a-In-Ga-Zn-O (In:Ga:Zn = 5:1:6) containing an H_i defect, charge state -1, present as –OH, cation shell of O: In (2.09 Å), Zn (2.12 Å), In (2.34 Å), second O neighbor of H at 1.91 Å
functional: r2SCAN meta-GGA
remark: a learned potential made the glass; this method's wavenumbers just missed their lab check
harmonic O-H stretch wavenumber: 3536 cm-1
O-H bond length: 0.975 Å
Bader charge of H: 0.58 e

interstitial H in amorphous In-Ga-Zn oxide (In:Ga:Zn = 3:1:1), charge -1, as a hydroxyl whose O is bonded to In at 2.07 Å, In at 2.26 Å, with the next O 1.73 Å from H
functional: r2SCAN meta-GGA
remark: a learned potential made the glass; this method's wavenumbers just missed their lab check
harmonic O-H stretch wavenumber: 3378 cm-1
O-H bond length: 0.983 Å
Bader charge of H: 0.60 e

a-In-Ga-Zn-O (In:Ga:Zn = 4:1:1) containing an H_i defect, charge state q = -1, hydroxyl with r(O–In) = 2.18, 2.18, 2.27 Å and r(H···O) = 2.63 Å to the next O
functional: r2SCAN meta-GGA
remark: a learned potential made the glass; this method's wavenumbers just missed their lab check
harmonic O-H stretch wavenumber: 3383 cm-1
O-H bond length: 0.980 Å
Bader charge of H: 0.54 e

a-In-Ga-Zn-O (In:Ga:Zn = 2:1:1) containing an H_i defect, total charge +1, hydroxyl O with neighbours Ga (1.87 Å) and In (2.17 Å), 1.87 Å between H and the next O
functional: r2SCAN meta-GGA
remark: a learned potential made the glass; this method's wavenumbers just missed their lab check
harmonic O-H stretch wavenumber: 3404 cm-1
O-H bond length: 0.983 Å
Bader charge of H: 0.61 e

H interstitial in amorphous Ga2O3, q = +1, hydroxyl site: O coordinated by Ga (1.95 Å), Ga (1.96 Å), next O 1.89 Å away from H
functional: r2SCAN meta-GGA
remark: a learned potential made the glass; this method's wavenumbers just missed their lab check
harmonic O-H stretch wavenumber: 3504 cm-1
O-H bond length: 0.975 Å
Bader charge of H: 0.60 e

H_i in low-density a-InGaZnO4 (ρ = 4.75 g/cm³), -1 charge state, OH with O bonded to Zn (2.08 Å) and In×2 (2.20/2.21 Å), d(H···O) = 2.32 Å to the next O
functional: r2SCAN meta-GGA
remark: a learned potential made the glass; this method's wavenumbers just missed their lab check
harmonic O-H stretch wavenumber: 3578 cm-1
O-H bond length: 0.975 Å
Bader charge of H: 0.60 e

a-In-Ga-Zn-O (In:Ga:Zn = 2:2:1) containing an H_i defect, total charge -1, hydroxyl O with neighbours Ga (1.88 Å) and In (2.13 Å), 2.03 Å between H and the next O
functional: r2SCAN meta-GGA
remark: a learned potential made the glass; this method's wavenumbers just missed their lab check
harmonic O-H stretch wavenumber: 3630 cm-1
O-H bond length: 0.972 Å
Bader charge of H: 0.61 e

H interstitial in amorphous Ga-Zn-O (Ga:Zn = 5:1), q = -1, hydroxyl site: O coordinated by Ga (1.88 Å), Ga (2.00 Å), next O 2.02 Å away from H
functional: r2SCAN meta-GGA
remark: a learned potential made the glass; this method's wavenumbers just missed their lab check
harmonic O-H stretch wavenumber: 3548 cm-1
O-H bond length: 0.975 Å
Bader charge of H: 0.61 e

a-In-Ga-Zn-O (In:Ga:Zn = 2:1:3) containing an H_i defect, charge state -1, present as –OH, cation shell of O: In (2.16 Å), Zn (2.21 Å), In (2.27 Å), second O neighbor of H at 1.76 Å
functional: r2SCAN meta-GGA
remark: a learned potential made the glass; this method's wavenumbers just missed their lab check
harmonic O-H stretch wavenumber: 3158 cm-1
O-H bond length: 0.993 Å
Bader charge of H: 0.61 e

a-In-Ga-Sn-O (In:Ga:Sn = 4:1:1) containing an H_i defect, charge state q = -1, hydroxyl with r(O–In) = 2.16, 2.18, 2.22 Å and r(H···O) = 2.09 Å to the next O
functional: r2SCAN meta-GGA
remark: a learned potential made the glass; this method's wavenumbers just missed their lab check
harmonic O-H stretch wavenumber: 3625 cm-1
O-H bond length: 0.971 Å
Bader charge of H: 0.58 e

H interstitial in amorphous In-Ga-O (In:Ga = 1:5), q = -1, hydroxyl site: O coordinated by Ga (1.91 Å), Ga (1.96 Å), next O 1.8 Å away from H
functional: r2SCAN meta-GGA
remark: a learned potential made the glass; this method's wavenumbers just missed their lab check
harmonic O-H stretch wavenumber: 3303 cm-1
O-H bond length: 0.986 Å
Bader charge of H: 0.62 e

H interstitial in amorphous Ga-Zn-O (Ga:Zn = 1:1), q = -1, hydroxyl site: O coordinated by Zn (1.91 Å), Zn (1.99 Å), next O 2.43 Å away from H
functional: r2SCAN meta-GGA
remark: a learned potential made the glass; this method's wavenumbers just missed their lab check
harmonic O-H stretch wavenumber: 3689 cm-1
O-H bond length: 0.969 Å
Bader charge of H: 0.59 e

H interstitial in amorphous In-Zn-O (In:Zn = 1:5), charge state q = +1, hydroxyl with r(O–Zn) = 1.94, 1.97, 2.40 Å and r(H···O) = 1.55 Å to the next O
functional: r2SCAN meta-GGA
remark: a learned potential made the glass; this method's wavenumbers just missed their lab check
harmonic O-H stretch wavenumber: 2734 cm-1
O-H bond length: 1.014 Å
Bader charge of H: 0.62 e

a-In-Ga-Zn-O (In:Ga:Zn = 3:2:1) containing an H_i defect, total charge -1, hydroxyl O with neighbours Ga (1.92 Å) and In (2.21 Å), 2.44 Å between H and the next O
functional: r2SCAN meta-GGA
remark: a learned potential made the glass; this method's wavenumbers just missed their lab check
harmonic O-H stretch wavenumber: 3709 cm-1
O-H bond length: 0.968 Å
Bader charge of H: 0.59 e

H interstitial in amorphous In-Sn-O (In:Sn = 9:1), charge state q = +1, hydroxyl with r(O–In) = 2.23, 2.27, 2.39 Å and r(H···O) = 1.77 Å to the next O
functional: r2SCAN meta-GGA
remark: a learned potential made the glass; this method's wavenumbers just missed their lab check
harmonic O-H stretch wavenumber: 3212 cm-1
O-H bond length: 0.991 Å
Bader charge of H: 0.62 e

H interstitial in amorphous In-Zn-O (In:Zn = 1:1), +1 charge state, OH with O bonded to Zn (2.13 Å) and In×2 (2.24/2.40 Å), d(H···O) = 1.7 Å to the next O
functional: r2SCAN meta-GGA
remark: a learned potential made the glass; this method's wavenumbers just missed their lab check
harmonic O-H stretch wavenumber: 3200 cm-1
O-H bond length: 0.990 Å
Bader charge of H: 0.59 e

interstitial H in amorphous In-Zn oxide (In:Zn = 1:3), charge -1, as a hydroxyl whose O is bonded to Zn at 2.03 Å, Zn at 2.19 Å, Zn at 2.19 Å, with the next O 1.93 Å from H
functional: r2SCAN meta-GGA
remark: a learned potential made the glass; this method's wavenumbers just missed their lab check
harmonic O-H stretch wavenumber: 3477 cm-1
O-H bond length: 0.977 Å
Bader charge of H: 0.58 e

interstitial H in amorphous In-Ga-Zn oxide (In:Ga:Zn = 4:2:3), charge -1, as a hydroxyl whose O is bonded to Zn at 1.96 Å, Zn at 1.97 Å, In at 2.63 Å, with the next O 1.83 Å from H
functional: r2SCAN meta-GGA
remark: a learned potential made the glass; this method's wavenumbers just missed their lab check
harmonic O-H stretch wavenumber: 3363 cm-1
O-H bond length: 0.982 Å
Bader charge of H: 0.61 e

a-In-Sn-Zn-O (In:Sn:Zn = 3:1:2) containing an H_i defect, q = +1, hydroxyl site: O coordinated by In (2.16 Å), In (2.36 Å), next O 2.09 Å away from H
functional: r2SCAN meta-GGA
remark: a learned potential made the glass; this method's wavenumbers just missed their lab check
harmonic O-H stretch wavenumber: 3541 cm-1
O-H bond length: 0.978 Å
Bader charge of H: 0.60 e

interstitial H in amorphous In-Zn oxide (In:Zn = 1:2), charge -1, as a hydroxyl whose O is bonded to Zn at 2.07 Å, Zn at 2.09 Å, Zn at 2.20 Å, with the next O 1.99 Å from H
functional: r2SCAN meta-GGA
remark: a learned potential made the glass; this method's wavenumbers just missed their lab check
harmonic O-H stretch wavenumber: 3523 cm-1
O-H bond length: 0.976 Å
Bader charge of H: 0.56 e

interstitial H in amorphous Ga-Zn oxide (Ga:Zn = 1:5), charge -1, as a hydroxyl whose O is bonded to Zn at 2.01 Å, Zn at 2.03 Å, Zn at 2.06 Å, with the next O 1.84 Å from H
functional: r2SCAN meta-GGA
remark: a learned potential made the glass; this method's wavenumbers just missed their lab check
harmonic O-H stretch wavenumber: 3424 cm-1
O-H bond length: 0.980 Å
Bader charge of H: 0.60 e

a-In-Ga-Zn-O (In:Ga:Zn = 5:1:3) containing an H_i defect, charge state q = +1, hydroxyl with r(O–In) = 2.21, 2.33, 2.44 Å and r(H···O) = 1.68 Å to the next O
functional: r2SCAN meta-GGA
remark: a learned potential made the glass; this method's wavenumbers just missed their lab check
harmonic O-H stretch wavenumber: 2935 cm-1
O-H bond length: 1.005 Å
Bader charge of H: 0.61 e

interstitial H in amorphous In-Ga-Zn oxide (In:Ga:Zn = 1:3:2), charge +1, as a hydroxyl whose O is bonded to Ga at 2.01 Å, Zn at 2.14 Å, In at 2.33 Å, with the next O 2.14 Å from H
functional: r2SCAN meta-GGA
remark: a learned potential made the glass; this method's wavenumbers just missed their lab check
harmonic O-H stretch wavenumber: 3417 cm-1
O-H bond length: 0.985 Å
Bader charge of H: 0.62 e

interstitial H in amorphous In-Ga-Zn oxide (In:Ga:Zn = 3:1:2), charge +1, as a hydroxyl whose O is bonded to Zn at 2.14 Å, In at 2.15 Å, In at 2.57 Å, with the next O 1.8 Å from H
functional: r2SCAN meta-GGA
remark: a learned potential made the glass; this method's wavenumbers just missed their lab check
harmonic O-H stretch wavenumber: 3449 cm-1
O-H bond length: 0.979 Å
Bader charge of H: 0.59 e